Computed values

Hf2 S1 (P63/mmc), vanadium substitutional on Hf, 1 in every 16 substituted
functional: LDA
remark: doubtful: the run may have ended in a false, metastable or unconverged electronic or spin state
density of states within about 0.4 eV of the Fermi energy: 0.607 states/eV per atom
net magnetic moment of the simulation cell (spin only): 0.007 μB
largest on-site spin moment: 0.001 μB

Al5P2Sb3 (I-4m2)
functional: HSE
calculated largest energy gap near the Fermi level: 1.294 eV
calculated HOMO-LUMO gap: 1.294 eV